First-principles data

Q: What does DFT-HSE06 give for O on N's site next to a vacancy of Ga in wurtzite GaN [P63mc] (charge 0, spin 1, about Cs symmetry, nucleus: Ga with 4 N at 1.92 to 1.95 Å, 1.92 Å from the atom with the most spin, mean of 2 alike, the lower in isotropic coupling's size of 2 such) (remark: the ground state is unsure; the isotropic part lacks core polarization)?
A: The ⁶⁹Ga isotropic hyperfine coupling is -50.6 MHz and the ⁶⁹Ga anisotropic hyperfine parameter b (A∥ = a + 2b) is 0.40 MHz.

Task: estimate the r²SCAN on HSE06 geometries result for the N-vacancy pair (N_O–V_Ga) in beta-Ga2O3 [C2/m] (charge -1, spin 1/2, on the Ga site with 4 O at a mean 1.84 Å and the O site with 3 Ga at a mean 1.87 Å, about C1 symmetry, nucleus: Ga with 5 O at 1.89 to 2.05 Å, 3.69 Å from the atom with the most spin) (remark: this charge is never the stable one; the isotropic part lacks core polarization; in a test radical the isotropic part was over 25% off the all-electron value).
Answer: ⁶⁹Ga isotropic hyperfine coupling 19.3 MHz and ⁶⁹Ga anisotropic hyperfine parameter b (A∥ = a + 2b) 2.15 MHz